DFT results

compound, space group, case, method, remark, result
substitutional defect Mo_Zr in an unsupported 1T-ZrSe₂ sheet one monolayer thick, -, -, rev-vdW-DF2, "a lower bound, as the guest's own compounds aren't counted; not checked against measurements", "defect formation energy in the neutral charge state, Zr-rich limit, bulk bcc Mo as the Mo reservoir 3.64 eV; defect formation energy in the neutral charge state, Se-rich limit, bulk bcc Mo as the Mo reservoir -0.25 eV"
"Ge(110), with one H on each top Ge atom", -, "etch step (*Ge)(*GeH)2GeH + MeOH(g) → (*Ge)(*GeH)2Ge(OCH3) + H2(g) (MeOH replacing H), 1.36 nm² cell", transition-state theory on HSE06-D3(BJ)//r2SCAN+rVV10 with a CCSD(T) cluster correction, r2SCAN+rVV10 missed its lab check on barriers, "log₁₀[r(1 Torr, 25 °C)/s⁻¹] for reaction from the gas phase (r per free site) -27.0; log₁₀[r(1 Torr, 250 °C)/s⁻¹] for reaction from the gas phase (r per free site) -14.4; log₁₀[r(1 Torr, 600 °C)/s⁻¹] for reaction from the gas phase (r per free site) -7.5; log10(k/s⁻¹) for barrier crossing from the adsorbed state at 25 °C -20.1; log10(k/s⁻¹) for barrier crossing from the adsorbed state at 250 °C -6.5"
erbium-doped wurtzite GaN (25% of cation sites), -, "no applied stress, one quasirandom Ga₃₆Er₁₂N₄₈ supercell, lowest-energy route found for polarity inversion of 48 f.u., path unconstrained", HSE06 on r2SCAN+rVV10 geometries, not checked against measurements, polarisation switching barrier 88.1 meV per formula unit
H-covered 4H-SiC(0001̄) surface with steps one bilayer high, -, "reaction SiH2(g) + H* → SiH3* (insertion in a surface bond) at a surface Si atom at a step's edge, slab model with a 2.62 nm² lateral cell", r2SCAN+rVV10, -, "change in activation energy on including ZPE, with the adsorbed state as the initial state -0.02 eV"
amorphous Al₂O₃ with 7.2 OH/nm², -, "reaction O-H* + MoO2Cl2 → O-MoO2Cl* + HCl at a full inhibitor layer of bis(dimethylamino)dimethylsilane (bound by SiMe2(NMe2)2 + H* → SiC4H12N* + C2H7N; 1.8 per nm²), less one molecule per cell,, 1.11 nm² of surface per supercell", r2SCAN+rVV10, one patch of a glass that a learned potential made; the slab has a lower form, Bader partial charge on the reacting O atom in the transition-state structure -1.30 e; Bader partial charge on the reacting H atom in the transition-state structure 0.52 e; Bader partial charge on the reacting Mo atom in the transition-state structure 2.57 e; Bader partial charge on the reacting Cl atom in the transition-state structure -0.59 e
splitting of the silicon–hydrogen bond of Si(GeH₃)₂(SiH₃)–H (a cluster mimicking SiGe) by HF dissolved in water, -, "microsolvated by 3 extra waters, 1 mol/L etchant, associative route", LC-ωPBE-D3(BJ)/SMD//B3LYP-D4, this method missed its lab check; the change with temperature is unreliable, log10(k_Eyring/s⁻¹) per bond at 80 °C with 1 mol/L etchant -2.1
platinum silicide PtSi, "Pnma, No. 62", "slip on (101) with slip vector [010], slip between adjacent atomic layers 1.53 Å apart, cell setting with b < a < c", r²SCAN, not checked against measurements, "unstable stacking-fault energy, relaxed only along the normal 713 mJ/m²; fractional slip displacement at the energy maximum, relaxed only along the plane normal 0.45; peak restoring shear stress from the GSFE curve, normal-only relaxation 8.64 GPa"
an adlayer of atomic F on Hf/N-terminated HfN(100), -, 1.03 nm² cell, rev-vdW-DF2, not checked against measurements; the surface itself rearranges; the program warned about an electronic state, "E_form per adsorbate (mean, 13.6 nm⁻², F₂(g) reference) -4.56 eV; E_form per adsorbate (mean, 15.6 nm⁻², F₂(g) reference) -4.46 eV"
gaseous SnPhCl3⁻, -, "doublet, anion of: trichloro(phenyl)tin", ωB97X-D3(BJ), -, largest angle subtended at Sn by two Cl atoms 155 °
C, "Fd3̄m, No. 227", "B at an interstitial site, defect charge -1, carrier-phonon scattering not included", r2SCAN + T-matrix and Boltzmann transport, this method missed its lab check on dopants that give free carriers, "k_L (300 K, defect conc. 1e17 cm⁻³) 2330 W/m·K; k_L (300 K, defect conc. 1e18 cm⁻³) 2230 W/m·K; κ_lat(300 K) at a defect concentration of 1×10¹⁹ cm⁻³ 1680 W/m·K; κ_L at 300 K with 1 × 10²⁰ defects/cm³ 808 W/m·K; phonon heat conductivity for 1 × 10²¹ defects per cubic centimeter at 300 K 332 W/m·K"
single gas-phase pair of neutral Ar and Rb atoms, -, lowest-energy electronic solution found, scalar-relativistic r2SCAN, -, energy of the highest occupied orbital at an internuclear distance of 0.2 Å -3.00 eV; energy of the highest occupied orbital at an internuclear distance of 0.25 Å -3.07 eV; energy of the highest occupied orbital at an internuclear distance of 0.3 Å -2.87 eV; energy of the highest occupied orbital at an internuclear distance of 0.35 Å -2.70 eV; energy of the highest occupied orbital at an internuclear distance of 0.4 Å -2.66 eV; energy of the highest occupied orbital at an internuclear distance of 0.45 Å -5.10 eV
one Zn atom on free-standing monolayer 1H-WS2 with one S vacancy in the upper face, -, -, HSE06+rVV10 on r2SCAN+rVV10 geometries, not checked against measurements, "E_a for penetration of the sheet from above, from the landing site 5.84 eV; bottom-to-top penetration barrier (E_b) from the as-landed adsorbed state 5.27 eV"
bare monoclinic HfO2(001), -, "surface O atom (bonded to 3 Hf; 2.5 Å below the adsorbate-free surface's top heavy atom) beside reacted H2O (split into OH (on Hf) and H (on O)), coverage 0.95 per nm²", r2SCAN+rVV10, "the surface is metastable, as it has a lower form; other products may be lower", distance from O to its nearest bonded Hf neighbour 2.08 Å; d_max(O–Hf) 2.32 Å
low-density amorphous structure of InGaZnO₄ at 4.75 grams per cubic centimetre, -, "O atom (bonded to 1 In, 1 Ga and 1 Zn; 3.68 Å from the defect) at interstitial H (charge -1; as H on metal; nearest metals Zn at 1.7 Å, In at 2.2 Å, In at 2.2 Å, Ga at 2.9 Å and In at 3.3 Å)", r²SCAN, "not checked against measurements; a learned potential made the glass; usually not the lowest form at this charge; includes a lasting rearrangement of the glass; without the cell's charged background, about 0.2 eV higher per unit of positive charge; with the core hole its sign may differ", initial-state ΔBE(O 1s) vs. the O mean in the defect-free film 0.17 eV; initial-state chemical shift of the O 1s XPS binding energy from the same atom's defect-free value -0.01 eV
RhAl, Pm-3m, "H migration by the interstitial mechanism, at the highest saddle for diffusion in three dimensions, H next to 3 Rh and 2 Al", r²SCAN, "rough, from a coarse k-mesh", relaxation volume ΔV_rel 4.2 Å3
one Mg atom on free-standing monolayer 1H-NbS2 with one S vacancy in the upper face, -, -, RPBE on rev-vdW-DF2 geometries, the same calculation in r2SCAN+rVV10 missed its lab check, saddle-point energy for permeation relative to the free atom 0.28 eV; ΔE_TS for passing through the sheet (ref. adatom on pristine sheet) 2.71 eV